Computed values

compound & symmetry & case & theory & distance from the Zr atom to its nearest neighbour, As (charge +1) [Å] & displacement of the Zr atom from the lattice site (charge +1) [Å] & distance from the Zr atom to its nearest neighbour, As (charge 0) [Å] & displacement of the Zr atom from the lattice site (charge 0) [Å] \\
\hline
ordered In$_{0.25}$Al$_{0.75}$As & P$\bar{4}$3m & Zr replacing In (Zr$_{In}$), an ordered alloy & HSE06 & 2.59 & 0.02 & 2.62 & 0.02 \\